Crystal & Symmetry & Case & Theory & Remark & Result \\
\hline
In4As3P & P-43m & - & r2SCAN+rVV10 & - & formation energy -0.4 eV/atom \\
NbO2(NO3) & P-1 & (010) surface & r2SCAN+rVV10 & - & ionization potential (semilocal DFT) 8.70 eV; semi-local DFT electron affinity (EA) 5.85 eV \\
Mn4GeS8 & F222 & - & DFT-r2SCAN & - & ρ_calc 3.47 g cm⁻³; formation energy with respect to competing phases 67 meV/atom; crystal binding energy relative to isolated atoms 3.84 eV/atom \\
SnTaN2 & P63/mmc & (0001) surface & DFT-r2SCAN & - & workfunction 4.0 eV \\
MgV2O4 & I41/amd & - & DFT-r2SCAN & - & formation energy -2.8 eV/atom \\
HfZrTiN3 & P3112 & - & DFT-r2SCAN & the magnetic order is undecided & net spin moment 0.0 Bohr magnetons per atom \\
Ta3C & R-3m & (10-11) face & DFT-r2SCAN & - & surface energy per unit area 3.0 J m-2 \\
Sc3Pd2Pt6Sn4 & R-3m & (01-12) surface & DFT-r2SCAN & - & surface energy per unit area 0.9 J m-2 \\